DFT results

## BiVSe4 (bismuth vanadium selenide) (P-6m2)
PET-OMat-S (machine-learned potential) results
remark: doubtful: it includes the strain energy of another functional's geometry
formation energy: -0.2 eV per atom